DFT results

r2SCAN + T-matrix and Boltzmann transport predicts that substitutional vanadium on the C site in 4H-carborundum in P63mc (4H polytype, C k site, charge state +3, off-site V resembling an interstitial-vacancy pair, free-carrier scattering neglected, defect concentration 1×10²⁰ cm⁻³, directionally averaged) (remark: this method missed its lab check on dopants that give free carriers; the defect's scattering is probably a little low) has a lattice thermal conductivity at 200 K of 249 W/(m K), a lattice thermal conductivity at 400 K of 109 W/(m K) and a lattice thermal conductivity at 600 K of 76.0 W/(m K).